Computed values

Within r²SCAN+rVV10, an unsupported 8-cation-layer Hf0.5Zr0.5O2 (011) slab cleaved from the monoclinic P21/c phase (Hf and Zr in alternate planes, with 3 HCl taken up on each face per 38 Å² cell) (remark: not checked against measurements) is found to have a tensile (+) or compressive (−) surface stress along the cell's 5.11 Å axis of -2.41 N/m, an in-plane surface stress normal to the 5.11 Å lattice vector (positive = tensile) of -0.36 N/m and an absolute off-diagonal component of the surface stress tensor, with one axis along the 5.11 Å cell edge of 0.82 N/m.